Relaxed structures from a DFT study of CoCp(CO)2 adsorbed on amorphous InGaZnO4 with 6.9 OH per nm²

They can include metastable forms and reference structures, such as a clean host or a free molecule. Learned potentials proposed many of the starting structures, and made any amorphous part.

A slab (C7CoGa12H19In12O57Zn12), relaxed in r2SCAN+rVV10 with the first 49 atoms held:
120
Lattice="10.829 0 0 0.3179 10.7511 0 0 0 33" pbc="T T F"
H 6.159 1.301 5.038
H 9.985 6.903 5
O 6.706 1.677 5.732
H 1.831 8.44 5.737
O 10.09 6.826 5.95
H 6.772 5.285 6.134
O 8.868 9.608 6.05
O 2.513 8.651 6.381
H 3.297 10.146 6.561
Zn 3.717 7.121 6.902
Zn 6.086 3.032 7.03
O 6.423 4.947 6.963
O 2.601 5.678 7.016
In 7.698 0.346 7.124
Zn 0.766 6.134 7.088
Ga 9.493 8.29 7.071
O 3.888 10.652 7.162
O 5.386 7.717 7.442
O 4.489 2.702 8.114
O 0.259 7.92 8.051
O 1.716 3.176 8.243
Zn 1.709 9.127 8.236
Ga 4.83 9.322 8.173
O 7.258 2.042 8.269
In 2.622 1.39 8.402
H 9.552 5.044 8.396
O 10.501 5.272 8.447
O 8.415 7.617 8.45
O 6.345 10.305 8.376
In 3.377 4.463 8.578
In 6.727 6.307 8.645
O 9.246 10.389 8.787
O 0.994 0.127 8.881
O 3.435 8.629 9.243
In 5.629 1.426 9.6
O 8.09 4.944 9.619
O 4.987 5.459 9.582
Ga 10.218 0.599 9.681
O 9.913 2.411 9.734
Zn 8.079 2.971 9.749
In 10.23 7.105 9.838
In 7.68 9.351 9.783
In 0.573 3.853 9.89
O 3.678 0.929 10.12
O 2.184 5.177 10.183
Zn 4.381 7.154 10.381
O 6.287 7.765 10.385
O 6.467 2.804 10.964
Zn 2.419 8.977 10.968
O 0.569 8.504 10.876
O 6.59 0.08 10.971
O 1.536 2.357 11.116
O 10.397 5.534 11.212
Zn 5.672 4.576 11.293
Ga 8.677 4.971 11.439
O 8.776 8.318 11.427
O 9.957 0.347 11.521
Ga 2.889 1.194 11.863
O 3.294 7.317 11.899
Ga 7.132 7.54 12.082
Ga 10.282 9.338 12.071
O 8.897 3.294 12.21
O 7.182 5.712 12.213
In 2.301 5.428 12.279
O 3.044 10.111 12.325
In 10.746 2.185 12.442
In 6.527 1.264 12.595
O 4.256 4.604 12.658
O 4.439 1.649 12.889
Zn 4.098 8.606 13.146
O 5.999 8.494 13.156
O 1.62 1.342 13.458
O 0.944 4.067 13.517
Ga 4.715 3.243 13.772
O 1.347 6.578 13.847
O 10.827 9.632 13.81
O 6.585 2.929 14.021
Ga 8.387 3.353 14.02
O 7.419 0.036 14.067
Zn 1.917 10.299 14.183
H 1.883 7.262 14.301
O 8.383 7.921 14.39
O 9.731 2.107 14.453
Ga 7.02 9.161 14.54
O 9.099 4.933 14.557
Zn 9.245 0.293 14.698
O 2.927 8.692 14.736
Ga 0.196 5.352 14.752
In 1.46 2.569 15.095
Zn 10.297 8.417 15.199
O 3.582 3.188 15.268
Ga 8.477 6.411 15.487
H 3.428 8.762 15.558
H 3.676 3.939 15.87
O 10.298 6.693 15.922
O 1.434 0.68 16.024
O 5.979 8.977 16.021
H 7.019 0.923 16.099
O 0.896 4.263 16.201
O 9.938 10.026 16.334
H 0.667 0.418 16.552
O 7.079 6.243 16.578
H 6.557 7.061 16.559
H 6.069 9.691 16.66
H 4.526 1.382 16.946
H 0.308 4.27 16.965
H 9.243 9.911 16.988
C 6.722 1.06 17.129
O 4.635 4.922 17.541
C 5.403 1.31 17.573
C 5.489 4.178 17.751
C 8.04 3.862 17.939
O 9.056 4.406 17.868
Co 6.617 2.916 18.044
H 8.646 1.032 18.278
C 7.57 1.131 18.282
C 5.43 1.49 19.004
C 6.76 1.36 19.443
H 4.573 1.708 19.621
H 7.116 1.452 20.456
